## Se-substituted β-Ga₂O₃ (C2/m, Se on O sites, Se/(Se+O) = 5.56 at.%, 3.2×10²¹ cm⁻³), neutral dopant array, 3 Ga nearest neighbours (1 tetrahedral), unrelaxed cell (undoped r2SCAN lattice), SOC off
TASK on r²SCAN geometries results
remark: not checked against measurements; the valence band edge is ill-defined
theoretical mean energy of the lowest impurity band in the gap (above the valence band edge): 0.21 eV
theoretical bottom of the lowest impurity band in the gap (above the valence band edge): -0.32 eV
theoretical top of the lowest impurity band in the gap (above the valence band edge): 0.57 eV
filling of the lowest impurity band in the gap: 100 %
share on Se of the lowest impurity band in the gap: 28 %
share on Se's neighbors of the lowest impurity band in the gap: 11 %

## Se-doped In₂O₃ (Ia-3, 9.5×10²⁰ cm⁻³, 3.12% of In sites substituted), neutral dopants periodically arranged on sites of symmetry 1 with 6-fold oxygen coordination, undoped lattice constants from r2SCAN, SOC omitted
r2SCAN results
remark: not checked against measurements; another form is close in energy, and other methods may prefer it
theoretical mean energy of the lowest impurity band in the gap (above the valence band edge): 0.07 eV
theoretical bottom of the lowest impurity band in the gap (above the valence band edge): 0.05 eV
theoretical top of the lowest impurity band in the gap (above the valence band edge): 0.090 eV
filling of the lowest impurity band in the gap: 100 %
share on Se of the lowest impurity band in the gap: 0.0 %
share on Se's neighbors of the lowest impurity band in the gap: 21 %